First-principles data

Compound  Case  Functional  Remark  (+4/+3) charge transition level above the VBM of monoclinic HfO2 [eV]
an O vacancy with added NH near the interface of monoclinic HfO2(001) on amorphous SiO2  0.7 Å into the monoclinic HfO2 from interface 1  HISS  one site in one model; the passivant doesn't stay bonded at the defect; the defect moves or rebonds away from this site; the same calculation in HSE06 missed its lab check  1.62